crystal & space group & method & result \\
\hline
Ba$_{2}$SmMoO$_{6}$ & P$\bar{1}$ & r²SCAN+U & mean Bader basin volume (Ba) 23.1 Å³; mean Bader basin volume (Sm) 14.7 Å³; mean Bader basin volume (Mo) 9.2 Å³; mean Bader basin volume (O) 13.9 Å³ \\
Ba$_{2}$SrGe$_{12}$O$_{27}$ & C2 & DFT (r2SCAN) & mean Bader basin volume (Ba) 25.3 Å³; mean Bader basin volume (Sr) 19.1 Å³; mean Bader basin volume (Ge) 7.1 Å³; mean Bader basin volume (O) 14.7 Å³ \\